* LaZnAl2 (Pnma, orthorhombic): r²SCAN 5d-projected local density of states at the Fermi level per eV per lanthanum atom 0.86, 4f-projected local density of states at the Fermi level per eV per lanthanum atom 0.086, 3d-projected local density of states at the Fermi level per eV per zinc atom 0.017, 3p-projected local density of states at the Fermi level per eV per aluminum atom 0.39
* Sr2Ni2Ge (R-3m, rhombohedral): r2SCAN+rVV10 4d-projected local density of states at the Fermi level per eV per strontium atom 0.65, 3d-projected local density of states at the Fermi level per eV per nickel atom 0.52, 4s-projected local density of states at the Fermi level per eV per germanium atom 0.028, 4p-projected local density of states at the Fermi level per eV per germanium atom 0.37
* La5YMg4 (P4/mmm, tetragonal): r²SCAN 5d-projected local density of states at the Fermi level per eV per lanthanum atom 1.17, 4f-projected local density of states at the Fermi level per eV per lanthanum atom 0.11, 4d-projected local density of states at the Fermi level per eV per yttrium atom 0.78
* TiBiSb (Ima2): r²SCAN 3d-projected local density of states at the Fermi level per eV per titanium atom 0.49, 6s-projected local density of states at the Fermi level per eV per bismuth atom 0.006, 6p-projected local density of states at the Fermi level per eV per bismuth atom 0.14, 5s-projected local density of states at the Fermi level per eV per antimony atom 0.006, 5p-projected local density of states at the Fermi level per eV per antimony atom 0.12
* La5Pd5Pt2 (C2/m, monoclinic): r²SCAN 5d-projected local density of states at the Fermi level per eV per lanthanum atom 0.85, 4f-projected local density of states at the Fermi level per eV per lanthanum atom 0.075, 4d-projected local density of states at the Fermi level per eV per palladium atom 0.14, 5d-projected local density of states at the Fermi level per eV per platinum atom 0.18
* Co5Ni3 (Cmmm, orthorhombic): r²SCAN 3d-projected local density of states at the Fermi level per eV per cobalt atom 0.88, 3d-projected local density of states at the Fermi level per eV per nickel atom 0.55
* Sb(SeO3)2 (R3): r2SCAN+rVV10 5s-projected local density of states at the Fermi level per eV per antimony atom 0.68, 5p-projected local density of states at the Fermi level per eV per antimony atom 0.022, 4p-projected local density of states at the Fermi level per eV per selenium atom 0.17, 2p-projected local density of states at the Fermi level per eV per oxygen atom 0.14
* CoSn4 (Fdd2, orthorhombic): r²SCAN 3d-projected local density of states at the Fermi level per eV per cobalt atom 0.76, 5s-projected local density of states at the Fermi level per eV per tin atom 0.050, 5p-projected local density of states at the Fermi level per eV per tin atom 0.36
* Heusler Au2MnIn: r²SCAN 5d-projected local density of states at the Fermi level per eV per gold atom 0.075, 3d-projected local density of states at the Fermi level per eV per manganese atom 0.43, 5s-projected local density of states at the Fermi level per eV per indium atom 0.088, 5p-projected local density of states at the Fermi level per eV per indium atom 0.42
* Mg3RhIn4 (I4/mmm, tetragonal): r²SCAN 4d-projected local density of states at the Fermi level per eV per rhodium atom 0.58, 5s-projected local density of states at the Fermi level per eV per indium atom 0.099, 5p-projected local density of states at the Fermi level per eV per indium atom 0.36
* Nb5Cu4Ge4 (I4/m, tetragonal): r²SCAN 4d-projected local density of states at the Fermi level per eV per niobium atom 0.54, 3d-projected local density of states at the Fermi level per eV per copper atom 0.079, 4s-projected local density of states at the Fermi level per eV per germanium atom 0.010, 4p-projected local density of states at the Fermi level per eV per germanium atom 0.10
* Zr4In5Ga2 (P2/m, monoclinic): r²SCAN 4d-projected local density of states at the Fermi level per eV per zirconium atom 0.92, 5s-projected local density of states at the Fermi level per eV per indium atom 0.024, 5p-projected local density of states at the Fermi level per eV per indium atom 0.16, 4s-projected local density of states at the Fermi level per eV per gallium atom 0.019, 4p-projected local density of states at the Fermi level per eV per gallium atom 0.18
* Y3RuPt2 (Cmmm, orthorhombic): r²SCAN 4d-projected local density of states at the Fermi level per eV per yttrium atom 0.36, 4d-projected local density of states at the Fermi level per eV per ruthenium atom 0.71, 5d-projected local density of states at the Fermi level per eV per platinum atom 0.23
* Cu2Au2Zn7 (C2/m, monoclinic): r²SCAN 3d-projected local density of states at the Fermi level per eV per copper atom 0.055, 5d-projected local density of states at the Fermi level per eV per gold atom 0.048, 3d-projected local density of states at the Fermi level per eV per zinc atom 0.004
* MnRhAl2 (P4/mmm, tetragonal): r²SCAN 3d-projected local density of states at the Fermi level per eV per manganese atom 0.60, 4d-projected local density of states at the Fermi level per eV per rhodium atom 0.22, 3p-projected local density of states at the Fermi level per eV per aluminum atom 0.17
* Y3PdPtAgIn3 (P-6, hexagonal): r²SCAN 4d-projected local density of states at the Fermi level per eV per yttrium atom 0.68, 4d-projected local density of states at the Fermi level per eV per palladium atom 0.11, 5d-projected local density of states at the Fermi level per eV per platinum atom 0.17, 4d-projected local density of states at the Fermi level per eV per silver atom 0.042, 5s-projected local density of states at the Fermi level per eV per indium atom 0.030, 5p-projected local density of states at the Fermi level per eV per indium atom 0.44